RPBE//r2SCAN+rVV10 gives the etch step *MoCl3 + *Cl → MoCl4(g) (the Mo is an adatom, and takes Cl from the terrace) on Mo(110) with 5.4×10¹⁴ cm⁻² Cl adsorbed on the terrace (1.12 nm² supercell) (remark: not checked against measurements; a structure isn't fully relaxed; its electronic state is in doubt) an activation energy barrier of 0.26 eV. DFT (r2SCAN) gives the (Nb_{Hf} + H_{i}) complex in monoclinic HfO2 (lowest formation energy configuration for each q) (remark: the supercell may bias an open shell's anisotropy; not checked against measurements) a dΔE_f/dε for (001) in-plane biaxial strain (positive in tension), q = +1, ε_F = 0 at the VBM of -10 meV/% and a linear coefficient of E_f(ε) for uniaxial stress in the [100] direction, ε > 0 in tension, charge state +1, ε_F at the VBM of 22 meV/%. r2SCAN molecular dynamics gives the recoil ejection of Cl from the surface of Cl-for-OH exchanged (0.7 nm⁻²) reconstructed amorphous SiO2 with OH (Cl atom 0.81 Å below the topmost atom, with 1 Cl-Si bond to the surface, 6.207 eV recoil along the outward surface normal, 1.45 nm² cell, 0 K, single trajectory) (remark: a learned potential made the glass) a sphere-integrated magnetic moment on the Cl after 10.3 fs of 0.00 Bohr magnetons, a sphere-integrated magnetic moment on the Cl after 19.3 fs of 0.00 Bohr magnetons, a sphere-integrated magnetic moment on the Cl after 32.8 fs of 0.00 Bohr magnetons, a sphere-integrated magnetic moment on the Cl after 49.3 fs of 0.40 Bohr magnetons, a sphere-integrated magnetic moment on the Cl after 73.3 fs of 0.46 Bohr magnetons and a sphere-integrated magnetic moment on the Cl after 104.8 fs of 0.53 Bohr magnetons. rev-vdW-DF2 gives the band of the skeletal bend at CH bonded to two C and Ru (mixed with the antisymmetric Ru-C stretch of CH bonded to two C and Ru; the higher in wavenumber of 2 such; one mode per cell) at the reacting site after the step Ru(chd)(CO)3 → Ru(chd)(CO)2* + CO (chd = 1,3-cyclohexadiene) on NH2/NH-terminated β-Si3N4(0001) (6.0 NH2 nm⁻², 6.0 NH nm⁻²) (1.5 nm² surface cell) (remark: not checked against measurements; the product may have lower forms) an IR intensity per cell with the field normal to the surface of 0.6 km/mol. r2SCAN on r2SCAN+rVV10 geometries gives one H2O molecule in amorphous-phase La2Si2O7 (at one cell's bottleneck, in a ring of 2 La, 3 Si and 5 O atoms, centred 1.29 Å from the nearest atom of the undisturbed glass, closest contact H to O 1.82 Å) (remark: not checked against measurements; a learned potential made the glass; bonds of the glass change; for the intact gas, which may also react with the glass; a lower path may be missing; counted from a lower form of the glass) a diffusion activation energy E_D (maximum along the most favourable pathway through the glass, measured from the most stable site) of 2.14 eV. LDA + Landauer transport predicts that substitutional Co on the Al sublattice at the Σ3 (112)[1-10] symmetric tilt boundary in L12 Al3Sc (number of solute atoms per unit GB area = 1.22 nm⁻²) (remark: the same calculation in r2SCAN missed its lab check on pure metals' clean boundaries; what a magnetic solute adds depends strongly on the functional; the functionals differ on the solute's moment; may not be converged; its magnetic state is unsure) has an AR_↑ of 4.32 fΩ m² and a specific resistance, ↓ spin channel only of 4.32 fΩ m². r2SCAN with half a core hole gives an O atom (neighbours Ga at 1.83 Å (which has 4 O), Zn at 1.89 Å (4 O), Zn at 1.90 Å (4 O)) in amorphous Ga-Zn oxide (Ga:Zn = 1:1) (defect-free, quenched sample 3, 1 eV broadening, energy scale calibrated to ZnO's measured peak) (remark: not checked against measurements; a learned potential made the glass) a peak absorption cross section at the oxygen K edge (1st peak out of 3) of 1.18 Mb, a σ_abs at O K-edge peak 2 of 3 of 1.09 Mb and a σ_peak (O K-edge XAS, peak 3 of 3) of 0.63 Mb. CCSD(T)//ωB97X-D3(BJ) predicts that the gas-phase dissociation Ge(OH)(OtBu) → Ge(OtBu) + OH (remark: not checked against measurements) has a BDE(0 K) of 4.55 eV.